The reaction BuSH → SBu* + H* (by S-H scission, opening one of the surface's Si-O bonds; BuSH = butanethiol) on F-terminated amorphous SiO₂ (4.1 F nm⁻²) (1.45 nm² surface unit cell, gas-phase pressure of 10 Pa) was studied in transition-state theory on rev-vdW-DF2//r²SCAN+rVV10 (remark: this method missed its lab check on sticking probabilities; an unconfirmed saddle; one patch of a glass that a learned potential made; the product can fall back, so it assumes a further step that takes 1 s; the slab has a lower form; with estimated vibrations), where its log₁₀ of the net reaction rate per surface site (s⁻¹) at 150 °C, side reactions ignored equals -13.3, its log₁₀ of the net reaction rate per surface site (s⁻¹) at 250 °C, side reactions ignored equals -12.7, its log₁₀ of the net reaction rate per surface site (s⁻¹) at 350 °C, side reactions ignored equals -12.8 and its log₁₀ of the net reaction rate per surface site (s⁻¹) at 450 °C, side reactions ignored equals -12.8.